[DFT-PBEsol] wurtzite boron phosphide, Pd substitutional on B (Pd_B), 1 in every 36 substituted (remark: doubtful): substitutional energy = 3.25 eV